According to LDA, a Hf2Zn3(001) slab in Cmcm (6.3 Å film) has a work function φ of 4.55 eV.
At the PBEsol level, a neutral O interstitial in LaCu7O12 in Im-3 (40-atom cell, from the pure elements) shows a defect formation enthalpy ΔHf of 2.31 eV.
According to r2SCAN, the neutral magnesium vacancy in a sheet of MgSn3O4 (32-atom cell) has a theoretical largest energy gap near the Fermi level of 1.863 eV and a theoretical HOMO-LUMO gap of 0.830 eV.
At the SG4 level, a Hf2NiGe2(010) slab in C2/m (3.9 Å film) shows a theoretical electronic band gap of 0.00 eV.
According to HSE06, a lutetium substitutional on scandium (site 2 of 3) in Sc3In2Al3N8 in P3m1 (8.33% Lu) has a unit-cell edge length a of 3.368 angstrom, a unit-cell parameter c of 21.45 angstrom, an average distance from the impurity site to the 4 nearest atoms of 2.139 angstrom and a ΔV/V (per-atom volumes) of 0.592 %.
At the PBEsol level, the (100) surface of K2CdSbH in P21/m (14.1 Å film) shows an ionization energy of 2.05 eV.
According to HSE06, Rb4PbBr6 in R-3c has a theoretical largest energy gap near the Fermi level of 4.812 eV and a theoretical HOMO-LUMO gap of 4.812 eV.
At the r2SCAN level, the neutral iron vacancy in ZrTi3Fe4 in P4/mmm (32-atom cell) shows a maximum displacement of a host atom from its unrelaxed position of 0.139 angstrom.